Computed values

Within r2SCAN+rVV10, monoclinic TeBrO₃F₅ in P2₁/c, monoclinic is found to have a formation energy of -1.25 eV per atom.

La4RuSn3 in Pmm2 was studied in r²SCAN, where its states at the Fermi level per eV per atom of its element (La 5d) equals 0.70, its states at the Fermi level per eV per atom of its element (La 4f) equals 0.062, its states at the Fermi level per eV per atom of its element (Ru 4d) equals 0.26, its states at the Fermi level per eV per atom of its element (Sn 5s) equals 0.016 and its states at the Fermi level per eV per atom of its element (Sn 5p) equals 0.28.

rhombohedral NaYO₂ (sodium yttrium oxide) in R3̄m, rhombohedral was studied in r²SCAN, where its electron mass (in the ab plane) equals 0.80 m_e and its electron mass (along c) equals 1.1 m_e.

Within r2SCAN+U+rVV10, monoclinic RbAgMnCl₄ (rubidium silver manganese chloride) in P2₁/m, monoclinic is found to have an electrons per atom (filled shells, Rb 4p) of 6.0, a band centre from the valence band top (filled shells, Rb 4p) of -9.56 eV, an electrons per atom (filled shells, Ag 4d) of 9.9, a band centre from the valence band top (filled shells, Ag 4d) of -1.71 eV, an electrons per atom (filled shells, Mn 3d) of 5.2 and a band centre from the valence band top (filled shells, Mn 3d) of -2.87 eV.

cubic Hf₃ZrO (hafnium zirconium oxide) in Pm3̄m, cubic was studied in r²SCAN, where its states at Fermi level with spin-orbit coupling equals 0.64 per eV per atom and its cohesive energy with spin-orbit coupling equals 6.41 eV/atom.

rhombohedral RbOsBr₆ (rubidium osmium bromide) in R3̄m, rhombohedral was studied in r2SCAN+rVV10, where its electron mass (in the ab plane) equals 5.6 m_e and its electron mass (along c) equals 7.3 m_e.

Within r2SCAN+rVV10, monoclinic C₂₆H₃₈N₆Ni in C2/m, monoclinic is found to have a volume of 8.9 Å³ per atom.

Within r²SCAN, tetragonal Sc-Fe-Zn compound ScFe₄Zn₈ in I4/mmm, tetragonal is found to have an interband ε2 (0.5 eV) of 66, an interband ε2 (0.75 eV) of 45, an interband ε2 (1 eV) of 35, an interband ε2 (1.25 eV) of 28, an interband ε2 (1.5 eV) of 25 and an interband ε2 (2 eV) of 21.